* ZrTa4S8 (P6_3/mmc): r²SCAN EFG Vzz (Zr) -10.3 ×10²¹ V/m², asymmetry parameter of the electric field gradient at Zr 0.00, absolute value of eQV_zz/h at the zirconium nucleus 43.7 MHz, max. NQR freq. (Zr) 13.1 MHz
* NaTlTe2 (P-6m2): r2SCAN+rVV10 EFG Vzz (Na) 0.07 ×10²¹ V/m², asymmetry parameter of the electric field gradient at Na 0.00, absolute value of eQV_zz/h at the sodium nucleus 0.166 MHz, max. NQR freq. (Na) 0.083 MHz, EFG Vzz (Te) 71.9 ×10²¹ V/m², asymmetry parameter of the electric field gradient at Te 0.00